Within PBE, the (112̄0) GaBSb₂ surface (R3m) (6.1 Å slab) is found to have an electron affinity (EA) of 4.0 eV.

A neutral Co monovacancy in NiCoSi₄ (R3̄m) (24-site supercell, all Δμ = 0 relative to the elemental phases) was studied in PBEsol, where its formation enthalpy equals 3.1 eV.